- Cu4TiTe4 in P-43m: r²SCAN+rVV10 magnetic moment per atom 0.00 Bohr magnetons per atom